According to r²SCAN, α-zinc pyrophosphate [C2/c] has an effective mass of electrons along the crystallographic b axis of 0.42 m_e, an electron effective mass at 6° from [10−1] of 0.43 m_e and an electron m* at 29° relative to the a–b plane normal of 0.50 m_e.